Computed values

Within DFT-HSE06, Cu on Ga's site in beta-Ga2O3 (C2/m) (octahedral Ga site, neutral, 2 unpaired electrons) is found to have an interatomic distance r between Cu and its 5th–6th closest O atoms of 2.06 angstrom and a Cu–O stretching force constant for the 5th to 6th nearest O atoms of 2.3 eV/Å².